Computed values

According to MACE-MPA-0 (machine-learned potential), Fe4MnPd5 (P2/m) has an E_f of -0.07 eV/atom.
According to DFT-PBEsol, CHfWZr (P-6m2) has an E_f of -0.24 eV/atom.
At the DFT-PBEsol level, AlGaNSb (Pmm2) shows an E_f of -0.18 eV/atom.
At the WC level, Hf2MoN4Nb (P-6m2) (remark: doubtful: it includes the strain energy of another functional's geometry) shows an E_f of -1.26 eV/atom.
According to DFT-PBE, Li3Ni2O6Sb (C2/m) (C2/m site ordering, fraction of unlike pairs = 56%) has an E_f of -1.46 eV/atom.
At the DFT-PBEsol level, ScTaVZr (Pmm2) shows an E_f of 0.26 eV/atom.
At the DFT-PBEsol level, LaO6Ti2Y (Fm-3m) shows an E_f of -3.20 eV/atom.
At the MACE-MPA-0 (machine-learned potential) level, N5Nb4V (I4/mmm) shows an E_f of -0.94 eV/atom.
According to TPSS, BaFe2O6Ti (R3) (remark: doubtful: it includes the strain energy of another functional's geometry) has an E_f of -2.09 eV/atom.
According to LAK, CSiSn2 (P-4m2) has an E_f of 0.70 eV/atom.
At the DFT-PBE level, AsLaNi (P63/mmc) shows an E_f of -1.07 eV/atom.
According to DFT (LDA), AsNaTe2 (P4/mbm) (remark: doubtful: it includes the strain energy of another functional's geometry) has an E_f of -0.11 eV/atom.
According to DFT-PBE, rutile HfO2 has an E_f of -3.44 eV/atom. Experiment gives HfO2 (phase not stated) a formation enthalpy of -271 kcal/mol (298 K).
At the DFT-PBEsol level, BaSrHf2O6 (Fm-3m) shows an E_f of -3.44 eV/atom.
According to DFT-r2SCAN, SeSn3Te2 (C2/m) has an E_f of -0.30 eV/atom.
At the DFT-PBEsol level, NbSi6TaTi (P2) shows an E_f of -0.65 eV/atom.